formula; symmetry; system; method; remark; result
hexagonal BiCuYb (10-10) surface; #186; film thickness 11.9 Å; v2-sregTM; -; electron work function 4.12 eV
cubic Fe4HfMg; #216; neutral V_Hf, 24-atom supercell, referenced to the pure elements; TM; doubtful: it includes the strain energy of another functional's geometry; E_f 4.68 eV